Calculated properties

HfNb5C3N3 in P3m1 by DFT (PBEsol) => DOS near EF (about ±0.4 eV) 0.332 states/eV per atom